Al4Ca (I4/mmm), randomly placed Ca vacancies, 6.0 per 100 lattice sites, or 30% of the Ca sites, atoms at rest, averaged over directions by r2SCAN + Kubo-Greenwood on PBEsol geometries (remark: not checked against measurements; the extrapolation to zero broadening is over 20% unsure; may be somewhat high, as the method gives the perfect crystal a resistivity too; a cell changed shape, which a film might not allow) -> residual resistivity 19.0 μΩ cm, residual resistivity per defect concentration 3.2 μΩ cm per % of sites
Ru (ruthenium metal) (P6₃/mmc, #194), interstitial C-C pair, 96-site supercell, C–C distance 4.28 Å, no shared host neighbors, each C coordinated by 6 Ru by PBEsol on rescaled r2SCAN geometries (remark: not checked against measurements; may not be converged with the cell's size; may not be converged with the k-mesh) -> binding energy (positive if they attract) 0.027 eV